compound  space group  system  theory  remark  result
polar orthorhombic HfO₂  Pca2₁  hydrogen–oxygen defect pair (Hᵢ–Oᵢ), charge 0, spin 1/2, about C1 symmetry, nucleus: O with 2 O at 2.05 to 2.29 Å and 3 Hf at 2.08 to 2.22 Å, part of the defect and with the most spin  DD-PBE0 on HSE06 geometries  this charge is never the stable one; the electron may be partly the host's own  isotropic ¹⁷O hyperfine coupling a -51.0 MHz; axial ¹⁷O hyperfine coupling b (A∥ = a + 2b) -89.0 MHz; quadrupole coupling eQVzz/h of ¹⁷O -8.11 MHz; net spin on the atom (in its Voronoi cell) 0.544 electrons
wurtzite ZnO  P6₃mc  oxygen–zinc divacancy (VO–VZn), charge +1, spin 1/2, about C1 symmetry, nucleus: O with 3 Zn at 1.99 to 2.00 Å, with the most spin  r2SCAN on HSE06 geometries  in a test radical the isotropic part was over 25% off the all-electron value  isotropic ¹⁷O hyperfine coupling a -65.5 MHz; axial ¹⁷O hyperfine coupling b (A∥ = a + 2b) -78.6 MHz